When the reaction W(CO)6 → W(CO)5* + CO at a full inhibitor layer of (dimethylamino)trimethylsilane (bound by SiMe3(NMe2) + H* → SiC3H9* + C2H7N; 2.8 per nm²) on OH-terminated amorphous SiO2 (4.1 OH nm⁻²) (surface cell area 1.45 nm²) is calculated with r2SCAN+rVV10 (remark: not checked against measurements; an unconfirmed saddle; one patch of a glass that a learned potential made; the slab has a lower form), the apparent barrier (transition state vs. separated reactants) is 1.65 eV, the activation barrier from the adsorbed state is 2.20 eV and the change in transition-state energy on inhibition, inhibited minus uninhibited, most favourable site on each surface is 1.07 eV.
When the reaction O-[C3H9Si]* + HfCl4 → O-HfCl3* + [C3H9Si]Cl at a full inhibitor layer of (dimethylamino)trimethylsilane (bound by SiMe3(NMe2) + H* → SiC3H9* + C2H7N; 2.7 per nm²) on amorphous MoO3 with 4.1 OH per nm² (a model of molybdenum's native oxide) (1.46 nm² cell) is calculated with optB88-vdW//r2SCAN+rVV10 (remark: not checked against measurements; an unconfirmed saddle; one patch of a glass that a learned potential made), the apparent barrier (transition state vs. separated reactants) is 0.44 eV and the activation barrier from the adsorbed state is 1.48 eV.
When the reaction Si-O + HBr → Si-Br + H-O of one molecule with one Si-O bond in porous OSG (SiCOH) with CH3/Si = 2/3 (Si27C18O45H54 cell) (cleavage of one 1.63 Å bond chosen for a low-lying product, between an attacked Si bonded to 3 O and 1 C and a leaving O bridging 2 Si at an angle of 151°) is calculated with r2SCAN+rVV10 (remark: barely checked against measurements; the glass is a bond-switching model; probably about 0.2 eV too low, to judge by coupled cluster on molecules), the barrier height ΔE‡ relative to the infinitely separated molecule and glass is 0.83 eV and the ETS − E(lowest state of the molecule beside the bond) is 1.19 eV.
We ran ωB97M-V//r2SCAN+rVV10 on the reaction [C2H5O]* + Ru(tmm)(CO)3 → [C2H5O]Ru(tmm)(CO)2* + CO (Ru(tmm)(CO)3 = tricarbonyl(trimethylenemethane)ruthenium) at a full inhibitor layer of ethanol (bound by EtOH + OH* → C2H5O* + H2O; 5.9 per nm²), less one molecule per cell, on OH-terminated amorphous HfO2 (6.7 OH nm⁻²) (surface cell area 1.19 nm²) (remark: not checked against measurements; a higher saddle may lie on the way; from a constrained structure, not a true saddle; one patch of a glass that a learned potential made; the constraint may raise the top) and found that its apparent barrier (transition state vs. separated reactants) is 2.43 eV and its activation barrier from the adsorbed state is 3.19 eV.
When the reaction [C4H10O3P]* + Ru(PhEt)(Et-chd) → [C4H10O3P]Ru(PhEt)* + Et-chd (Ru(PhEt)(Et-chd) = (1-ethyl-1,4-cyclohexadiene)(ethylbenzene)ruthenium) at a full inhibitor layer of butylphosphonic acid (bound by BuPO3H2 → PC4H10O3* + ½ H2; 5.6 per nm²), less one molecule per cell, on bare TiN(100) (1.78 nm² cell) is calculated with r2SCAN+rVV10 (remark: not checked against measurements; from a constrained structure, not a true saddle), the apparent barrier (transition state vs. separated reactants) is 5.23 eV.
We ran rev-vdW-DF2//r2SCAN+rVV10 on the reaction Mo(cht)(CO)3 → Mo(cht)(CO)2* + CO (Mo(cht)(CO)3 = tricarbonyl(cycloheptatriene)molybdenum) at a full inhibitor layer of acetylacetone (enol) (bound by Hacac + OH* → C5H7O2* + H2O; 3.6 per nm²) on OH-terminated amorphous Al2O3 (7.2 OH nm⁻²) (surface cell area 1.11 nm²) (remark: not checked against measurements; a surface atom is drawn up, over an unknown barrier; an unconfirmed saddle; one patch of a glass that a learned potential made; the slab has a lower form) and found that its apparent barrier (transition state vs. separated reactants) is 2.14 eV, its activation barrier from the adsorbed state is 2.74 eV and its change in transition-state energy on inhibition, inhibited minus uninhibited, most favourable site on each surface is 1.71 eV.
We ran r2SCAN on r2SCAN+rVV10 geometries on the reaction Si-N + CH3OH → Si-OCH3 + H-N of one molecule with one Si-N bond in hydrogenated silicon nitride glass (SiN:H, H atomic fraction 20%) represented by Si44N62H26 (3-bond average, typical sites) (remark: barely checked against measurements; the glass is a bond-switching model; probably about 0.2 eV too low, to judge by coupled cluster on molecules; many such bonds gave no path; at some sites the attacked bond doesn't fully break; a higher saddle may lie on the way; at some sites it includes a lasting rearrangement of the glass) and found that its barrier height ΔE‡ relative to the infinitely separated molecule and glass is 3.22 eV.
We ran PBE0-D3(BJ) on r2SCAN+rVV10 geometries on the reaction Si-CH3 + HBr → Si-Br + CH4 of one molecule with one Si-CH3 bond in amorphous SiCN:H dielectric whose H atomic fraction is 39% (represented by Si36N22C28H54) (one bond chosen for a low TS, 1.88 Å long, coordination 1 N + 3 C at the attacked Si and 3 H + 1 Si at the leaving C, angles to the bond at that C 106°, 112°, 116°) (remark: barely checked against measurements; the glass is a bond-switching model; probably about 0.2 eV too low, to judge by coupled cluster on molecules) and found that its barrier height ΔE‡ relative to the infinitely separated molecule and glass is 0.61 eV and its ETS − E(lowest state of the molecule beside the bond) is 0.62 eV.
We ran PBE0-D3(BJ) on r2SCAN+rVV10 geometries on the reaction Si-C + H2O → Si-OH + H-C of one molecule with one Si-C bond in amorphous SiCN:H dielectric whose H atomic fraction is 21% (represented by Si46N32C26H28) (at one 1.92 Å bond picked as typical, with the attacked Si bonded to 1 H, 1 N and 2 C, and the leaving C to 4 Si at angles of 97°, 111° and 119° to the bond) (remark: barely checked against measurements; the glass is a bond-switching model; this glass's gap and easiest reactions may be those of defects; probably about 0.2 eV too low, to judge by coupled cluster on molecules) and found that its barrier height ΔE‡ relative to the infinitely separated molecule and glass is 1.13 eV and its ETS − E(lowest state of the molecule beside the bond) is 1.65 eV.
We ran rev-vdW-DF2//r2SCAN+rVV10 on the reaction [C5H13O2Si]* + Hf(NMe2)4 → NMe2* + [C5H13O2Si]Hf(NMe2)3* (Hf(NMe2)4 = tetrakis(dimethylamido)hafnium) at a full inhibitor layer of trimethoxy(propyl)silane (bound by Si(nPr)(OMe)3 + H* → SiC5H13O2* + CH4O; 2.3 per nm²) on hydroxylated m-ZrO2(-111) slab carrying 4.5 bridging OH per nm² (surface cell area 1.33 nm²) (remark: not checked against measurements; from a constrained structure, not a true saddle) and found that its apparent barrier (transition state vs. separated reactants) is 3.61 eV and its activation barrier from the adsorbed state is 4.14 eV.
When the reaction Si-O + H2O → Si-OH + H-O of one molecule with one Si-O bond in Si4O5N2 glass (cleavage of one 1.67 Å bond chosen for a low-lying product, between an attacked Si bonded to 3 O and 1 N and a leaving O bridging 2 Si at an angle of 91°) is calculated with r2SCAN+rVV10 (remark: barely checked against measurements; a learned potential made the glass; probably about 0.2 eV too low, to judge by coupled cluster on molecules; the highest of 3 saddles), the barrier height ΔE‡ relative to the infinitely separated molecule and glass is 0.42 eV and the ETS − E(lowest state of the molecule beside the bond) is 1.12 eV.
We ran optB88-vdW//r2SCAN+rVV10 on the reaction RuO4 → RuO4* (between the inhibitors) at a full inhibitor layer of benzenethiol (bound by PhSH → C6H5S* + ½ H2; 5.4 per nm²), less one molecule per cell, on clean Cu(111) surface (surface cell area 1.48 nm²) (remark: not checked against measurements; the inhibitors move aside, over an unknown barrier; the top may be a constrained point on the way into the layer) and found that its apparent barrier (transition state vs. separated reactants) is 0.03 eV.
We ran rev-vdW-DF2//r2SCAN+rVV10 on the etch step (*Ge)2(*GeCl)SiCl + Cl(g) → (*Ge)2SiCl2 + *GeCl• (Cl• breaking the Si-Ge dimer bond, from the Si side; Ge in place of three of the site's Si neighbours) on Si(100)-(2×1), with one Cl on each dimer atom (1.18 nm² cell) (remark: r2SCAN+rVV10 missed its lab check on barriers; its electronic state is in doubt; other bonds change too; semilocal DFT tends to lower or remove radicals' barriers; the etchant has already bound at the start; the saddle may be that of another motion; without the halogen atom's spin-orbit coupling) and found that its energy of the transition state relative to the isolated reactants is -1.29 eV.
We ran r2SCAN+rVV10 on the reaction SiH3(NiPr2) → SiH2(NiPr2)* + H* (SiH3(NiPr2) = (diisopropylamino)silane) at a full inhibitor layer of butanethiol (bound by BuSH → C4H9S* + ½ H2; 5.9 per nm²) on clean Mo(110) surface (surface cell area 1.54 nm²) (remark: not checked against measurements; the inhibitors move aside, over an unknown barrier; the top may be a constrained point on the way into the layer) and found that its apparent barrier (transition state vs. separated reactants) is 3.07 eV.
We ran r2SCAN+rVV10 on the reaction Si-N + NH3 → Si-NH2 + H-N of one molecule with one Si-N bond in Si52N56H16 model of Si-rich a-SiN:H with 13% hydrogen content (at one 1.75 Å bond picked for a low transition state, with the attacked Si bonded to 3 N and 1 Si, and the leaving N to 1 H and 2 Si at angles of 109° and 123° to the bond) (remark: barely checked against measurements; the glass is a bond-switching model; probably about 0.2 eV too low, to judge by coupled cluster on molecules; the attacked bond doesn't fully break) and found that its barrier height ΔE‡ relative to the infinitely separated molecule and glass is 0.26 eV and its ETS − E(lowest state of the molecule beside the bond) is 1.21 eV.
When the reaction MoO2Cl2 → MoO2Cl* + Cl* at a full inhibitor layer of 3-hexyne (bound by hexyne → C6H9* + ½ H2; 3.4 per nm²), less one molecule per cell, on clean Co(0001) surface (surface cell area 1.47 nm²) is calculated with rev-vdW-DF2//r2SCAN+rVV10 (remark: not checked against measurements; from a constrained structure, not a true saddle; the reference layer relaxed to a lower form), the apparent barrier (transition state vs. separated reactants) is -2.36 eV.
When the reaction Si-O + H2O → Si-OH + H-O of one molecule with one Si-O bond in MgSiO3 glass (attack on Si with 4 O ligands, at one bond of length 1.6 Å selected for a low TS, leaving O attached to 1 Si and 3 Mg at 116°, 118° and 139° relative to the bond) is calculated with rev-vdW-DF2 on r2SCAN+rVV10 geometries (remark: barely checked against measurements; a learned potential made the glass; other bonds change too; probably about 0.2 eV too low, to judge by coupled cluster on molecules; the search is unsure in glasses with a metal; the attacked bond doesn't fully break; counted from a lower form of the glass), the barrier height ΔE‡ relative to the infinitely separated molecule and glass is 0.20 eV.
When the reaction Hf(NMe2)4 → Hf(NMe2)3* + NMe2* (Hf(NMe2)4 = tetrakis(dimethylamido)hafnium) at a full inhibitor layer of acetylacetone (enol) (bound by Hacac → C5H7O2* + ½ H2; 2.4 per nm²) on bare Pt(111) (1.67 nm² cell) is calculated with optB88-vdW//r2SCAN+rVV10 (remark: not checked against measurements; from a constrained structure, not a true saddle; other bonds change too; the inhibitors move aside, over an unknown barrier), the apparent barrier (transition state vs. separated reactants) is 0.53 eV, the activation barrier from the adsorbed state is 1.56 eV and the change in transition-state energy on inhibition, inhibited minus uninhibited, most favourable site on each surface is 3.20 eV.
When the reaction Si-CH3 + HF → Si-F + CH4 of one molecule with one Si-CH3 bond in non-crystalline SiC hydrogenated to 42 at.% H (cell formula Si40C44H60) (3-bond average, typical sites) is calculated with rev-vdW-DF2 on r2SCAN+rVV10 geometries (remark: barely checked against measurements; the glass is a bond-switching model; probably about 0.2 eV too low, to judge by coupled cluster on molecules), the barrier height ΔE‡ relative to the infinitely separated molecule and glass is 1.55 eV and the ETS − E(lowest state of the molecule beside the bond) is 1.53 eV.
When the reaction Al-O + HF → Al-F + H-O of one molecule with one Al-O bond in amorphous Al2SiO5 (at one 1.75 Å bond picked as typical, with the attacked Al bonded to 4 O, and the leaving O to 3 Al at angles of 93° and 146° to the bond) is calculated with rev-vdW-DF2 on r2SCAN+rVV10 geometries (remark: barely checked against measurements; a learned potential made the glass; other bonds change too; probably about 0.2 eV too low, to judge by coupled cluster on molecules; the search is unsure in glasses with a metal; a higher saddle may lie on the way), the barrier height ΔE‡ relative to the infinitely separated molecule and glass is 0.83 eV and the ETS − E(lowest state of the molecule beside the bond) is 1.30 eV.
When the reaction Si-N + H2 → Si-H + H-N of one molecule with one Si-N bond in Si3N4 glass (a single typical 1.74 Å bond between the attacked Si (bound to 4 N) and the leaving N (bound to 3 Si, angles to the bond 93° and 145°)) is calculated with r2SCAN+rVV10 (remark: barely checked against measurements; a learned potential made the glass; other bonds change too; probably about 0.2 eV too low, to judge by coupled cluster on molecules; the attacked bond doesn't fully break), the barrier height ΔE‡ relative to the infinitely separated molecule and glass is 2.42 eV and the ETS − E(lowest state of the molecule beside the bond) is 1.16 eV.
When the reaction HfCp(NMe2)3 → C11H22HfN3* + H* (by C-H scission; HfCp(NMe2)3 = (cyclopentadienyl)tris(dimethylamido)hafnium) at a full inhibitor layer of diethyl sulfide (bound by Et2S → C2H5S* + C2H5*; 2.5 per nm²) on clean Ru(0001) surface (surface cell area 1.57 nm²) is calculated with rev-vdW-DF2//r2SCAN+rVV10 (remark: not checked against measurements; an unconfirmed saddle; the inhibitors move aside, over an unknown barrier), the apparent barrier (transition state vs. separated reactants) is 0.56 eV, the activation barrier from the adsorbed state is 1.33 eV and the change in transition-state energy on inhibition, inhibited minus uninhibited, most favourable site on each surface is 2.89 eV.
We ran PBE0-D3(BJ) on r2SCAN+rVV10 geometries on the reaction Ti-O + HF → Ti-F + H-O of one molecule with one Ti-O bond in amorphous TiO2 (lowest found in a search over such bonds) (remark: barely checked against measurements; a learned potential made the glass; probably about 0.2 eV too low, to judge by coupled cluster on molecules; the search is unsure in glasses with a metal; the molecule may have easier ways to react; the attacked bond doesn't fully break; the energy may include a settling of the glass) and found that its barrier height ΔE‡ relative to the infinitely separated molecule and glass is 0.00 eV.
We ran r2SCAN on r2SCAN+rVV10 geometries on the reaction Si-N + HF → Si-F + H-N of one molecule with one Si-N bond in amorphous Hf2Si2O5N2 (at one 1.7 Å bond picked as typical, with the attacked Si bonded to 2 O and 2 N, and the leaving N to 3 Si at angles of 122° and 123° to the bond) (remark: barely checked against measurements; a learned potential made the glass; probably about 0.2 eV too low, to judge by coupled cluster on molecules; the search is unsure in glasses with a metal; the attacked bond doesn't fully break; a higher saddle may lie on the way) and found that its barrier height ΔE‡ relative to the infinitely separated molecule and glass is 1.07 eV.